{"compound": "V3TeSe5", "space_group": "Cm", "method": "r2SCAN+D3(BJ)", "average bond length from Te to its 3 closest atoms [Å]": 2.741, "average bond length from Se to its 3 closest atoms [Å]": 2.466}
{"compound": "Pb6SSe4Te", "space_group": "P1", "system": "neutral Pb interstitial, 36-atom cell, from the pure elements", "method": "r2SCAN", "formation enthalpy [eV]": 2.09}
{"compound": "Ca2AgIn5", "space_group": "I4/mmm", "system": "neutral indium antisite on the silver site (In_{Ag}), vs. pure elements, 32 atoms/cell", "method": "PET-OMAD-S (machine-learned potential)", "formation enthalpy [eV]": -0.48}
{"compound": "Co2PtPd(100) surface", "space_group": "P4/nmm", "system": "5.3 Å thick", "method": "HSE06", "electronic density of states near the Fermi level (within about 0.2 eV) [states/eV per atom]": 0.319, "spin polarization P close to the Fermi level [%]": -13.85, "largest on-site spin moment [μB]": 2.451}
{"compound": "AgCu4Al3", "space_group": "Pmma", "system": "lead at the silver position (Pb_{Ag}), 1 of 4 replaced", "method": "HSE06", "electronic density of states near the Fermi level (within about 0.4 eV) [states/eV per atom]": 0.195}
{"compound": "HfCo2Ga", "space_group": "Fm-3m", "system": "neutral gallium monovacancy (V_{Ga}), vs. pure elements, 32 atoms/cell", "method": "r2SCAN", "formation enthalpy [eV]": 4.39}
{"compound": "MnSbS2Cl(010) surface", "space_group": "Pnma", "system": "3.8 Å thick", "method": "HSE06", "remark": "not the ground state", "net spin moment [Bohr magnetons per atom]": 1.00}
{"compound": "SnGe8C", "space_group": "R3m", "method": "r2SCAN", "electronic density of states near the Fermi level (within about 0.2 eV) [states/eV per atom]": 0.074}
{"compound": "FeZn2", "space_group": "I4/mmm", "system": "(110) surface, 3.6 Å film", "method": "LDA", "remark": "doubtful: it includes the strain energy of another functional's geometry", "surface energy σ [J m⁻²]": 2.19}
{"compound": "GeSb4Se4", "space_group": "P-3m1", "system": "bismuth at the germanium position (Bi_{Ge}), 1 of 4 replaced", "method": "SCAN+rVV10", "calculated energy separation between the highest filled and lowest empty states [eV]": 0.000}
{"compound": "Ca2AlCrF10", "space_group": "P-1", "method": "HSE06", "average volume per atom [Å³/atom]": 13.8}
{"compound": "BiSb3Te6(100) surface", "space_group": "Imm2", "system": "6.5 Å thick", "method": "r2SCAN", "remark": "doubtful", "electronic density of states near the Fermi level (within about 0.2 eV) [states/eV per atom]": 0.384}